DFT results

ordered Ge0.75Sn0.25Se0.875Te0.125 (Pm), +1.5% (001) biaxial strain
functional: r2SCAN
longest distance from Se to its first shell of neighbours: 3.262 Å
strain normal to the (001) plane: -1.807 %

Ta3WS8 (Imm2), biaxially strained by +2.4% in the (010) plane, cell otherwise fixed
functional: PBE+D3(BJ)
calculated band gap: 0.00 eV

ordered In0.25Ga0.75S (P3m1)
functional: PBE+D3(BJ)
hole mass (harmonic mean over directions): 0.362 m_e

InGaNAs (Cm)
functional: PBEsol
volume: 20.0 Å³/atom

BiIn3O6 (R3), +1.2% (11-20) biaxial strain
functional: PBE
mean electron mass: 0.94 m_e

CuAu-I ordered In0.5Ga0.5As (P-4m2), +0.8% (001) biaxial strain
functional: PBEsol
remark: without LO-TO splitting
top optical phonon: 235 cm-1

Na2Zn2O3 (P43212), -1% biaxial strain in the (100) plane
functional: PET-OMat-S+D3(BJ) (machine-learned potential)
energy relative to the unstrained cell: 0.816 meV/atom
mean in-plane stress, positive in tension: -1.068 GPa

Ca3H2I4 (I4/mmm), at 3 GPa
functional: r2SCAN
lattice constant a: 8.609 Å
lattice constant c: 8.191 Å
density: 3.445 g/cm³
mean distance to the nearest neighbour: 2.595 Å
shortest distance from I to its first shell of neighbours: 3.032 Å
longest distance from I to its first shell of neighbours: 3.044 Å

Sn6SiO8 (P63mc), biaxially strained by -2.4% in the (0001) plane, cell otherwise fixed
functional: PBEsol
mean electron mass: 0.31 m_e

RhAg2Cu2Al5 (Cm)
functional: SevenNet-l3i5 (machine-learned potential)
volume: 15.9 Å³/atom

Pb2SbTaO6 (Amm2)
functional: HSE06@PBE
calculated smallest direct gap: 1.581 eV

TiTa5Al2C4 (P3m1)
functional: r2SCAN
remark: doubtful: it includes the strain energy of another functional's geometry
energy of formation: -0.72 eV/atom